Computed values

A Ga atom (bonded to 5 O; to 4 O without the defect; 3.96 Å from the defect) at an O vacancy (charge +2; the missing O was bonded to 3 In; nearest metals In at 2.2 Å, In at 2.3 Å, In at 2.4 Å, Zn at 2.8 Å and Ga at 3.4 Å) in a-InGaZnO4 (cooling rate 3 K/ps) was studied in r2SCAN meta-GGA (remark: not checked against measurements; a learned potential made the glass; includes a lasting rearrangement of the glass; without the cell's charged background, about 0.2 eV higher per unit of positive charge; with the core hole its sign may differ), where its initial-state Ga 1s binding-energy shift (relative to its element's mean in the defect-free film) equals 0.29 eV and its initial-state Ga 1s binding-energy shift (relative to the same atom without the defect) equals -0.28 eV.